LuNiP (P6_3/mmc), (0001) facet, no spin
functional: r2SCAN meta-GGA
E_vac − EF: 2.7 eV

SrMg2N2 (P-3m1)
functional: r2SCAN+rVV10
theoretical band gap: 2.4 eV

BiInO3 (bismuth indate) (Pna2_1)
functional: r2SCAN meta-GGA
calculated density: 8.73 g cm⁻³
energy above the convex hull of competing phases: 29 meV per atom
E_coh: 4.18 eV atom⁻¹

Y2Zn2Te (P-6m2), (11-24) facet
functional: r2SCAN meta-GGA
E_vac − EF: 3.5 eV